DFT results

* SrRuHgH6 (space group R3m): AM05 bulk modulus B_0 39 GPa
* TaNb3V4Al4 (space group Pmm2): r2SCAN+SOC average volume per atom 15.5 Å³/atom